crystal  space group  system  functional  mean distance from O to 3 Ga neighbours (for the defect's O) [Å]
wurtzite GaN  P63mc  Ge on Ga's site next to O on N's site, charge 0, Cs symmetry  RPBE at r2SCAN's lattice  1.897